{"formula": "W3ZrTl2O12", "sg": "C2", "xc": "r²SCAN + spin-orbit coupling", "spin splitting of the valence band [meV]": 2, "conduction-band spin splitting Δ_c [meV]": 120, "conduction-band spin-splitting coefficient α [eV Å]": 0.45}
{"formula": "Y2Zr2O5S2", "sg": "I4/mmm", "xc": "r²SCAN + spin-orbit coupling", "spin splitting of the valence band [meV]": 0.00, "valence-band spin-splitting strength α_v [eV Å]": 0.00, "conduction-band spin splitting Δ_c [meV]": 0.00, "conduction-band spin-splitting coefficient α [eV Å]": 0.00}
{"formula": "CuAl5Se8", "sg": "P-42m", "xc": "r²SCAN + spin-orbit coupling", "spin splitting of the valence band [meV]": 0.00, "conduction-band spin splitting Δ_c [meV]": 0.00}
{"formula": "C36H30Ge2O2", "sg": "P-1", "xc": "r²SCAN + spin-orbit coupling", "spin splitting of the valence band [meV]": 0.00, "valence-band spin-splitting strength α_v [eV Å]": 0.00, "conduction-band spin splitting Δ_c [meV]": 0.00, "conduction-band spin-splitting coefficient α [eV Å]": 0.00}